{"formula": "baddeleyite (zirconia)", "case": "defect pair of H in an interstitial position and H in an interstitial position, charge +1, spin 1/2, about C1 symmetry, nucleus: Zr with 7 O at 2.05 to 2.29 Å, 3.32 Å from the atom with the most spin", "xc": "DD-PBE0 on HSE06 geometries", "remark": "hardly checked against measurements for such a metal; this charge is never the stable one; the orbital term is left out, and may be large; the isotropic part lacks core polarization", "anisotropic component (A∥ − A_iso)/2 of the ⁹¹Zr hyperfine tensor [MHz]": -1.45}